First-principles data

HSE06 gives a neutral O vacancy (site 3 of 3) in La2YLuO6 [P21/c] (40-atom cell, from the pure elements) a defect formation energy of 6.64 eV.
r²SCAN predicts that MnGa2S4 [R3m] has a net moment of 0.65 μB per atom.
LDA gives Pt incorporated on the Y sublattice in wakefieldite (yttrium vanadate) (1 in 6) a net spin moment of the cell of 1 μB and a largest spin moment on one atom of 0.522 μB.
OFR2 gives CrMoAg₆S₈ [Amm2] (remark: doubtful: it includes the strain energy of another functional's geometry) an energy of mixing from CrAg3S4 and MoAg3S4 in the I-42m structure of -22.17 meV/atom.
HSE06+D3 gives a 2D sheet of AlB₃N₂P₂ [Cm] (1 layer) a cleavage energy of 0.28 J/m².
HSE06 gives the (010) surface of GeS2 [Fdd2] (20.7 Å film) a surface energy of 0.25 J/m².
EV93 predicts that In₄AlP₂Sb₃ [Imm2] has a calculated band gap of 0.42 eV.
GGA-PBEsol predicts that Pd₄Au₇ [P1̄] has a density of states within about 0.4 eV of the Fermi level of 0.485 states/eV per atom.
r²SCAN predicts that a neutral Pd monovacancy (site 1 of 3) in Sr₂MgPd₄Sb₃ [P4̄m2] (30-atom cell) has a mean outward shift of the defect site's first shell of neighbours of -0.036 Å and a largest shift of a host atom of 0.081 Å.
r²SCAN+rVV10 gives the (100) surface of Ga2BN3 [Imm2] (7.4 Å film) an electron affinity of 3.54 eV.
HSE06 gives the (0001) surface of MnNi3 [P63/mmc] (6.1 Å film) a largest spin moment on one atom of 4.150 μB.
optB88-vdW gives the IrIn₂O₆ (001) surface [Pnnm] (8.7 Å film) a work function of 5.25 eV.